First-principles data

Formula	Case	Theory	Remark	Result
nitrided SiO2 film on the polar 4H-SiC surfaces	C atom (bonded to 2 O at 1.37 to 1.39 Å and 2 Si at 1.90 to 1.92 Å; bonded to the added O; 0.5 Å into the 4H-SiC from the interface at the C face (000-1) of 4H-SiC) at interstitial O (charge 0; 0.5 Å into the 4H-SiC from the interface at the C face (000-1) of 4H-SiC) in a stack	HSE06 ΔSCF	atoms' shifts narrowly missed their lab check; one small model of the interface; a lower structure may be missing	C 1s CLS vs. the mean BE inside defect-free 4H-SiC 3.82 eV
α-cristobalite SiO2(101) slab with single (Q3) silanols at a coverage of 4.9 nm⁻²	C atom (bonded to 3 H and O; one of 4 alike) of intact adsorbed Sn(OMe)4, coverage 0.61 per nm²	r2SCAN ΔSCF on r2SCAN+rVV10 geometries	not checked against measurements	core-level C 1s binding-energy shift (relative to C bonded to 3 H and O in gaseous Sn(OMe)4) -0.53 eV; initial-state part of the C 1s shift (relative to C bonded to 3 H and O in gaseous Sn(OMe)4) 0.21 eV; final-state (screening) part of the C 1s shift (relative to C bonded to 3 H and O in gaseous Sn(OMe)4) -0.74 eV
pristine CoSi2(111) terminated by a complete Si–Co–Si triple layer	C atom (in CF; bonded to F, and to 2 Si and 2 Co of the surface) of reacted CF2 (split into CF (on Co and Si) and F (on Si)), coverage 0.91 per nm²	r2SCAN ΔSCF on r2SCAN+rVV10 geometries	not checked against measurements; other products may be lower	work-function-corrected C 1s binding energy shift vs. C with 2 bonded F neighbours in CF2 vapour (Φ of the adsorbate-free surface added) -8.29 eV; C 1s BE shift due to initial-state effects, relative to C with bonds to 2 F in CF2 vapor, with the adsorbate-free surface's WF added -2.36 eV; final-state (FS) term of the C 1s CLS (ref. C bound to 2 F in CF2 gas, adsorbate-free surface WF added) -5.93 eV
uncovered (110) face of molybdenum	C atom (in CH3; bonded to 3 H, and to 3 Mo of the surface) of reacted HfCp2Me2 (split into C11H13Hf (on Mo) and CH3 (on Mo)), coverage 0.89 per nm²	PBEsol ΔSCF on r2SCAN+rVV10 geometries	not checked against measurements; other products may be lower	core-level C 1s binding-energy shift (relative to C bonded to 3 H and Hf in gaseous HfCp2Me2, after adding the adsorbate-free surface's work function) 0.57 eV
HfO2(-111) (monoclinic, hydroxylated, 2.3 terminal OH nm⁻² + 2.3 bridging OH nm⁻²)	C atom (bonded to 3 H and C; one of 4 alike) of intact adsorbed Si(OEt)4, coverage 0.76 per nm²	HSE06 ΔSCF on r2SCAN+rVV10 geometries	not checked against measurements	core-level C 1s binding-energy shift (relative to C bonded to 3 H and C in gaseous Si(OEt)4) -0.69 eV
H-covered Ru(0001) (θ = 1 ML, fcc sites)	C atom (in C4H9O; bonded to 3 H and C) of reacted butanal (turned into C4H9O (with H from the slab, on Ru)), coverage 0.99 per nm²	RPBE ΔSCF on r2SCAN+rVV10 geometries	not checked against measurements; other products may be lower; the hole is probably overscreened in this small cell	core-level C 1s binding-energy shift (relative to C bonded to 3 H and C in gaseous butanal, after adding the adsorbate-free surface's work function) -1.01 eV
elemental silicon	C_i-Sn_Si complex, charge 0, atom: C with 3 Si at 1.74 to 1.79 Å, part of the defect	r2SCAN ΔSCF	such values missed their lab check; one k-point can split like atoms by about 0.3 eV	C 1s core-level binding energy shift relative to substitutional C on the Si site in charge state 0 -2.54 eV; initial-state term of ΔEB(C 1s) (reference: C on the Si site, defect charge 0) -2.56 eV; final-state contribution to the C 1s core-level shift relative to C on the Si site in charge state 0 0.02 eV
bare NiSi(010), in the setting Pnma, whose b is the shortest axis	C atom (in CH3Al; bonded to 3 H and Al) of reacted AlHMe2 (split into CH4Al (on Ni and Si) and CH3 (on Si)), coverage 0.89 per nm²	RPBE ΔSCF on r2SCAN+rVV10 geometries	not checked against measurements; the thin slab distorts; the surface is metastable, as it has a lower form; other products may be lower	core-level C 1s binding-energy shift (relative to C bonded to 3 H and Al in gaseous AlHMe2, after adding the adsorbate-free surface's work function) -2.10 eV
hydroxylated α-Al2O3(0001), with 15.3 bridging OH per nm²	C atom (in C2H6AlO3; bonded to 3 H and Al) of the adsorbed product of the step O-AlMe2* + O3 → O-AlMe(OOOMe)* (earlier: AlMe3 monomer binds at O-H and loses Me as CH4), coverage 0.73 per nm²	PBEsol ΔSCF on r2SCAN+rVV10 geometries	not checked against measurements; the product may have lower forms	C 1s CLS (reference: C bonded to 3 H and Al in TMAl gas) -2.27 eV
β-Si3N4(0001) surface with 6.0 NH2 and 6.0 NH groups per nm²	C atom (in C5HF6O2, which has no bond to the surface; bonded to O and 2 C; one of 2 alike) of reacted hexafluoroacetylacetone (enol) (split into C5HF6O2 (with no bond to the surface) and H (on N)), coverage 0.67 per nm²	HSE06 ΔSCF on r2SCAN+rVV10 geometries	not checked against measurements; other products may be lower; less sure, as electrons probably drifted into a level that the hole pulls down	relative C 1s binding energy (zero at C bonded to O and 2 C in Hhfac vapour, 1.23, 1.43 and 1.54 Å from the neighbouring heavy atoms) -3.52 eV
(2×2) phase of fcc-site O on Ir(111) at 1/4 ML coverage	C atom (bonded to H, C and N, and to Ir of the surface) of intact adsorbed pyrrole, coverage 0.98 per nm²	RPBE ΔSCF on r2SCAN+rVV10 geometries	not checked against measurements; a bond of the surface opens	core-level C 1s binding-energy shift (relative to C bonded to H, N and C in gaseous pyrrole, after adding the adsorbate-free surface's work function) -0.09 eV
clean amorphous InGaZnO4 surface	C atom (bonded to 3 H and N; one of 6 alike) of intact adsorbed In(NMe2)3, coverage 0.86 per nm²	r2SCAN ΔSCF on r2SCAN+rVV10 geometries	not checked against measurements; one small patch, and a learned potential made the glass	core-level C 1s binding-energy shift (relative to C bonded to 3 H and N in gaseous In(NMe2)3) 0.47 eV; initial-state part of the C 1s shift (relative to C bonded to 3 H and N in gaseous In(NMe2)3) 1.56 eV; final-state (screening) part of the C 1s shift (relative to C bonded to 3 H and N in gaseous In(NMe2)3) -1.09 eV